First-principles data

compound  space group  system  functional  remark  result
Y8C3  R-3m  -  r²SCAN+D4  -  mean surface energy of the equilibrium shape 1.04 J/m²; share of the equilibrium shape on its main form of face 50 %; flatness of the equilibrium shape 1.28; elongation of the equilibrium shape 1; sphericity of the equilibrium shape 0.91; formation energy of a 5 nm particle -0.089 eV per atom
SrCuSF  P4/nmm  -  DFT (r2SCAN)  -  mean surface energy of the equilibrium shape 0.58 J/m²; share of the equilibrium shape on its main form of face 79 %; flatness of the equilibrium shape 1.17; elongation of the equilibrium shape 1; sphericity of the equilibrium shape 0.90; formation energy of a 5 nm particle -2.233 eV per atom
SrRuO4  I41/a  -  DFT (r2SCAN)  -  mean surface energy of the equilibrium shape 0.53 J/m²; share of the equilibrium shape on its main form of face 37 %; flatness of the equilibrium shape 1.41; elongation of the equilibrium shape 1; sphericity of the equilibrium shape 0.93; formation energy of a 5 nm particle -1.747 eV per atom
trigonal C9Ga6KO6Ti18  P-31m  -  DFT (r2SCAN)  -  mean surface energy of the equilibrium shape 0.67 J/m²; share of the equilibrium shape on its main form of face 69 %; flatness of the equilibrium shape 4.24; elongation of the equilibrium shape 1; sphericity of the equilibrium shape 0.65; formation energy of a 5 nm particle -1.306 eV per atom
Rb3MnRh2Hf4O14  P-1  -  DFT (r2SCAN)  -  mean surface energy of the equilibrium shape 0.65 J/m²; share of the equilibrium shape on its main form of face 52 %; flatness of the equilibrium shape 2.31; formation energy of a 5 nm particle -2.485 eV per atom
tetragonal Ba5KNaSc4Sn4  I4mm  -  r²SCAN+rVV10  -  mean surface energy of the equilibrium shape 0.39 J/m²; share of the equilibrium shape on its main form of face 59 %; flatness of the equilibrium shape 2.91; elongation of the equilibrium shape 1; sphericity of the equilibrium shape 0.76; formation energy of a 5 nm particle -0.405 eV per atom
cubic BaPt4Y  F-43m  face: (1 0 0)  DFT (r2SCAN)  with most of the surface rearranged  mean surface energy of the equilibrium shape 0.91 J/m²; flatness of the equilibrium shape 1; elongation of the equilibrium shape 1; formation energy of a 5 nm particle -0.761 eV per atom
hexagonal H6Pr4Se15Th6  P63/m  -  DFT (r2SCAN)  -  mean surface energy of the equilibrium shape 0.43 J/m²; share of the equilibrium shape on its main form of face 83 %; flatness of the equilibrium shape 1; elongation of the equilibrium shape 2.8; sphericity of the equilibrium shape 0.79; formation energy of a 5 nm particle -1.717 eV per atom